First-principles data

At the DFT-r2SCAN level, CaPt2In (space group Pmma) shows a volume of 21.1 Å³/atom.